DFT results

According to transition-state theory on optB88-vdW//r2SCAN+rVV10 (no better than guessing on published processes), the initial uptake of MoCl5 after the inhibitor pentanenitrile (100 Pa; a full layer wherever it stays) on bare molybdenum(110) versus amorphous SiO₂, OH coverage 4.1 nm⁻² (precursor partial pressure 10 Pa) (remark: r2SCAN+rVV10 missed its lab check on sticking probabilities; first steps on ideal surfaces, not a film's selectivity; one patch of a glass that a learned potential made; the slab has a lower form; this approach missed its lab check on selectivity; uptake on Mo(110) may be too high; uptake on SiO2 may be too low) has a log10 of the ratio of the uptake rate on Mo(110) to that on SiO₂ at 250 °C of 0.0.